- CdZn5SSe5 [P3m1], Ga substituting for Zn (site 1 of 5), 1 in 15: DFT-r2SCAN substitution energy E_sub 1.6 eV
- Mo1 Nb2 S8 Sn1 [P3m1], neutral S vacancy (VS) (site 1 of 8), 36-atom simulation cell: DFT-r2SCAN N(E) within ~0.4 eV of E_F 0.231 states/eV per atom, spin polarization around the Fermi energy -23.63 %, net spin magnetization integrated over the cell 2.332 Bohr magnetons, highest spin magnetic moment among all atomic sites 0.481 Bohr magnetons